DFT results

Within r2SCAN, 4H-SiC (P63mc) with Ga on 1.56% of the C sites (7.6×10²⁰ cm⁻³) (periodic array of neutral dopants, site beside 4 Si (hexagonal), at the undoped r2SCAN lattice, site symmetry 3m, no spin-orbit coupling) (remark: not checked against measurements; another form is close in energy, and other methods may prefer it) is found to have a calculated mean energy of the minority-spin Ga p level in the gap (above the valence band edge) of 1.09 eV, a calculated bottom of the minority-spin Ga p level in the gap (above the valence band edge) of 0.79 eV, a calculated top of the minority-spin Ga p level in the gap (above the valence band edge) of 1.43 eV, a filling of the minority-spin Ga p level in the gap of 67 % and a share on Ga of the minority-spin Ga p level in the gap of 30 %.

Within r²SCAN+rVV10, isolated Co atom on a suspended pristine 1T-HfS2 monolayer (remark: this method missed its lab check) is found to have a depth of the deepest binding site below the free-atom energy (positive if bound) of 3.54 eV, a transition-state energy for penetration relative to the free atom of -1.12 eV, an energy at the most stable site relative to bulk Co of 1.35 eV and a transition-state energy for passing through the sheet, relative to bulk Co of 3.77 eV.

The reaction Ca-O + H2O → Ca-OH + H-O of one molecule with one Ca-O bond in amorphous CaMgSi2O6 (at one 2.27 Å bond picked as typical, with the attacked Ca bonded to 6 O, and the leaving O to 1 Si and 2 Ca at angles of 117° and 135° to the bond) was studied in transition-state theory on r²SCAN+rVV10 (remark: not checked against measurements; a learned potential made the glass; other bonds change too; the search is unsure in glasses with a metal; the attacked bond doesn't fully break; no tunnelling or back reaction), where its base-10 logarithm of the per-bond reaction rate in s⁻¹ under equilibrium with the gas phase (p = 1 bar, T = 400 °C) equals -4.5 and its base-10 logarithm of the per-bond reaction rate in s⁻¹ under equilibrium with the gas phase (p = 1 bar, T = 900 °C) equals -0.2.

the Σ11 (554)/(-1-18)[1-10] asymmetric tilt grain boundary in bcc W was studied in RPBE (remark: the same calculation in r2SCAN missed its lab check), where its grain boundary energy per unit area equals 2.527 J/m^2.

Within r2SCAN, an O atom (bonded to 2 In and 1 Ga; 1.68 Å from the defect) at interstitial H (charge +1; as a hydroxyl; nearest metals Zn at 2.4 Å, In at 2.6 Å, Zn at 2.6 Å, Ga at 2.7 Å and In at 2.8 Å) in amorphous indium gallium zinc oxide with an atomic ratio of In:Ga:Zn = 2:1:1 (remark: not checked against measurements; a learned potential made the glass; includes a lasting rearrangement of the glass; without the cell's charged background, about 0.2 eV higher per unit of positive charge; with the core hole its sign may differ) is found to have an O 1s binding energy shift in the initial-state approximation, relative to the O mean in the pristine film of 0.09 eV and an O 1s binding energy shift without final-state effects, relative to the same atom in the absence of the defect of -0.01 eV.

An O atom (bonded to 3 In and 1 Ga; 3.15 Å from the defect) at an O vacancy (charge +2; the missing O was bonded to 1 In and 2 Ga; nearest metals Ga at 2.3 Å, Ga at 2.4 Å, In at 2.4 Å, Ga at 3.1 Å and Ga at 3.1 Å) in In-Ga-O in the amorphous phase (In:Ga at. ratio 2:1) was studied in r2SCAN (remark: not checked against measurements; a learned potential made the glass; the structure isn't a minimum in HSE06; includes a lasting rearrangement of the glass; without the cell's charged background, about 0.2 eV higher per unit of positive charge; with the core hole its sign may differ), where its O 1s binding energy shift in the initial-state approximation, relative to the O mean in the pristine film equals 0.40 eV and its O 1s binding energy shift without final-state effects, relative to the same atom in the absence of the defect equals -0.07 eV.

The model's 8 Al atoms bonded to four O and one N in the amorphous Al2O3 in a stack of amorphous Al2O3 film with TiN(001) top and bottom electrodes was studied in PBEsol on r²SCAN geometries (remark: atoms' shifts narrowly missed their lab check; one small model of the interface; the stack has a lower, rebuilt form; the shift's zero is unsure by a few tenths of an eV; the frozen core made Al's shifts 12% off in test molecules), where its mean initial-state ΔE_B(Al 2p) relative to the mean E_B at 3–5.5 Å from the metal in amorphous Al2O3 equals -0.06 eV, its minimum initial-state ΔE_B(Al 2p) relative to the mean E_B at 3–5.5 Å from the metal in amorphous Al2O3 equals -0.52 eV and its upper end of the range of initial-state Al 2p XPS shifts relative to the mean line 3 to 5.5 Å away from the metal in amorphous Al2O3 equals 0.35 eV.

Within rev-vdW-DF2, the reaction Rh(EtCp)(chd)* → Rh(EtCp)* + chd* on Rh(111) (chd: 1,3-cyclohexadiene) (remark: this method missed its lab check; a much lower path may exist; DFT didn't follow the whole path) is found to have a barrier height from the adsorbed reactant to the transition state of 2.12 eV and a TS energy vs. gas-phase reactant of 0.62 eV.